Zr6VGa2, (10-10) film, about 13 Å thick (on the ordered crystal's own axes), with Sn for the outermost Ga; PBEsol; DOS near EF (about ±0.2 eV): 1.187 states/eV per atom
Rb2MgHF3, (100) film, thickness ≈ 10 Å, indexed as {100} in the underlying tetragonal cell, K substituted for the outermost Rb; PBEsol; E_vac − E_VBM: 4.86 eV
Al4AsP3 (Pm-3m); PBEsol; average volume per atom: 16.5 Å³ per atom
(11-20) BaPtZnIn surface (R3m, No. 160), slab thickness = 6.7 Å; vdW-DF3-opt2; workfunction: 3.12 eV